First-principles data

With r²SCAN, we obtain for Al₂CaS₄ (space group No. 97) a lowest optical phonon at the zone centre (negative if imaginary) of 71.12 cm⁻¹.
With BEEF-vdW, we obtain for In4GaP2Sb3 (space group R3m) a lowest optical phonon at the zone centre (negative if imaginary) of 24.40 cm⁻¹.
Calculations on CHf₃Sn (space group No. 221) with GGA-PBEsol yield a lowest optical phonon at the zone centre (negative if imaginary) of 108.6 cm⁻¹.
With r²SCAN, we obtain for Al₅InP₃Sb₃ (space group No. 156) a lowest optical phonon at the zone centre (negative if imaginary) of 31.49 cm⁻¹, a mean lattice thermal conductivity at 300 K of 17.10 W/(m K), a lattice thermal conductivity across the c axis at 300 K of 21.99 W/(m K) and a mean lattice thermal conductivity at 300 K with a single isotope of each element of 17.34 W/(m K).
Calculations on AsV (space group No. 109) with optPBE-vdW yield a lowest optical phonon at the zone centre (negative if imaginary) of 151.1 cm⁻¹.
With GGA-PBEsol, we obtain for Sr2Ni2Ru2Si3Ge (space group C2) (+1.5% biaxial strain in the (001) plane, other dimensions held) a lowest optical phonon at the zone centre (negative if imaginary) of 107.1 cm⁻¹.
With PET-MAD-S 1.6 (machine-learned potential), we obtain for BaIS (space group No. 71) a lowest optical phonon at the zone centre (negative if imaginary) of 43.02 cm⁻¹.
With r²SCAN, we obtain for GaAl2NP2 (space group P3m1) (+0.5% biaxial strain in the (0001) plane) a lowest optical phonon at the zone centre (negative if imaginary) of 90.71 cm⁻¹.
With SevenNet-0 (machine-learned potential), we obtain for C₂TaV₂ (space group No. 166) a lowest optical phonon at the zone centre (negative if imaginary) of 130.6 cm⁻¹.
With SevenNet-0 (machine-learned potential), we obtain for ordered GaP₀.₈As₀.₂ (space group No. 160) a lowest optical phonon at the zone centre (negative if imaginary) of 45.20 cm⁻¹.
Calculations on Sr2AuSb (space group P4/mmm) with GGA-PBEsol yield a lowest optical phonon at the zone centre (negative if imaginary) of 33.96 cm⁻¹.
Calculations on AgBa₂O₄Sc (space group No. 123) with GGA-PBEsol yield a lowest optical phonon at the zone centre (negative if imaginary) of 76.48 cm⁻¹, a mean electronic relative permittivity of 4.915, a mean lattice thermal conductivity at 300 K of 2.779 W/(m K), a lattice thermal conductivity across the c axis at 300 K of 3.064 W/(m K), a lattice thermal conductivity along the c axis at 300 K of 2.208 W/(m K) and a mean lattice thermal conductivity at 300 K with a single isotope of each element of 2.782 W/(m K).